Task: estimate the HISS result for an O vacancy near the o-HfO2(100)/a-SiO2 interface (1.8 Å into the orthorhombic HfO2 from interface 1, at a site bonded to 3 Hf) (remark: one site in one model; shallow levels aren't counted; the defect moves or rebonds away from this site).
Answer: favored charge state at E_F = E_V of orthorhombic HfO2 2 e and equilibrium defect charge state for E_F at the orthorhombic HfO2 CBM -2 e